First-principles data

We ran PBEsol on M'-type TaGdO4 (-1% biaxial strain in the (001) plane) and found that its maximum spin magnetic moment on a single atom is 6.870 μ_B, its E(ε) − E(0) is 2.159 meV/atom and its direction-averaged in-plane stress σip (positive for tension) is -2.804 GPa. We ran r2SCAN on ordered Al0.25Ga0.75P0.5Sb0.5 (C2, monoclinic) (-1% biaxial strain in the (100) plane) and found that its volume is 24.0 Å^3/atom. We ran r2SCAN+D3(BJ) on InAl4CuO8 (R3m, rhombohedral) (remark: doubtful) and found that its mean clamped-ion dielectric constant is 3.674 and its long-wavelength index of refraction (isotropic average) is 1.917. We ran PBEsol on hexagonal Y2O3 (P-3m1, trigonal) (+3.6% shear strain between [0001] and [11-20]) and found that its static dielectric constant κ is 19.6. Experimentally, Y2O3 (Ia-3) has a static permittivity of 15 (gate dielectric). We ran HSEsol on K2LiAlH6 (Fm-3m) (-0.8% biaxial strain in the (001) plane) and found that its calculated smallest direct gap is 3.887 eV. We ran r2SCAN+SOC on ZnAgGe (F-43m, cubic) and found that its ΔHf is 0.22 eV atom⁻¹. When Al4PtGe (P4/mmm, tetragonal) is calculated with r2SCAN, the c-axis resistivity scaling figure of merit (ρ0λ) is 26.93 10⁻¹⁶ Ω m². When HfNb2TaN4 (P3m1) is calculated with r2SCAN, the phonon resistivity ρph perpendicular to c at room temperature is 27.53 μΩ·cm, the c-axis ρe-ph at room temperature is 147.4 μΩ·cm, the λ is 0.297 and the electronic mean free path ℓ at room temperature is 8.689 nm. We ran AM05 on ordered Cs0.6Li0.4Cl (Imm2, orthorhombic) (on the lattice of Cs3Li2Br5) and found that its calculated smallest direct gap is 4.488 eV. We ran HSE12s on IrHfSi2 (Pmn21, orthorhombic) and found that its calculated band-gap energy is 0.00 eV. We ran PET-MAD-S 1.6 (machine-learned potential) on TiZrHfN3 (P-6m2, hexagonal) and found that its volume is 11.0 Å^3/atom. We ran PET-OMat-S (machine-learned potential) on Co4Mn3Si (I4/mmm, tetragonal) and found that its ΔHf is -0.26 eV atom⁻¹. We ran PBEsol on Au2LaBaAs2 (P-3m1, trigonal) and found that its lowest Γ-point phonon frequency excluding acoustic modes (imaginary reported as negative) is 60.32 1/cm, its phonon resistivity ρph perpendicular to c at room temperature is 76.39 μΩ·cm, its c-axis ρe-ph at room temperature is 2424 μΩ·cm, its λ is 0.564 and its electronic mean free path ℓ at room temperature is 2.869 nm. We ran r2SCAN-L on Y3O (P6322, hexagonal) (on the lattice of Sc3O) and found that its density of states N(E) averaged over approximately EF ± 0.2 eV is 1.054 states/eV per atom. We ran PBEsol on GeSnSSe (Cm) and found that its mean S–neighbor distance (3 nearest neighbors) is 2.573 angstrom. When IrCa2 (Fm-3m, cubic) is calculated with PET-OMAD-S (machine-learned potential), the Voigt–Reuss–Hill shear modulus is 21.81 GPa, the Young's modulus (Voigt–Reuss–Hill average) is 57.41 GPa, the elastic modulus C11 is 105.8 GPa, the elastic modulus C12 is 25.17 GPa, the elastic modulus C44 is 14.09 GPa and the isotropic Poisson ratio (VRH) is 0.316.